Formula & Space group & Method & Electronic permittivity & Refractive index & Birefringence & Reflectance below the gap & Electronic polarisability [Å³ per formula unit] & measured \\
\hline
rhombohedral cadmium sulfide (CdS) & R3m, no. 160 & HSE06 hybrid DFT & 5.11 & 2.26 & 0.010 & 0.150 & 6.91 & CdS (P63mc): electronic permittivity 5.24, size of the birefringence 0.017 (single crystal, at 1400 nm); CdS (wurtzite, P63mc): refractive index 2.529 \\